TaZr2ScO (P4/mmm, No. 123); DFT (r2SCAN); density of states at the Fermi energy including spin-orbit interaction: 0.60 per eV per atom; cohesion energy calculated with SO coupling: 6.28 eV/atom
ThRb2S3 (C2/m, No. 12); r2SCAN+SOC; r2SCAN+SOC band gap: 3.26 eV